First-principles data

regular O atom near the a-HfO2/a-In2O3 interface, 6.5 Å into the amorphous In2O3 from interface 2, total charge +1, reaction: O-H → H on another O, sought towards the channel's middle by r²SCAN (remark: one path at one site in one model; may include a change elsewhere in the stack; not checked against measurements) → ΔE = E_final − E_initial -0.88 eV
O vacancy near the amorphous Al2O3/amorphous SiO2 interface, 1.2 Å into the amorphous Al2O3 from interface 1, total charge +2, reaction: H in the O vacancy + H on a nearby anion → the vacancy + H2 by HSE (remark: one path at one site in one model; the reactants have a lower arrangement; not checked against measurements) → ΔE = E_final − E_initial 0.09 eV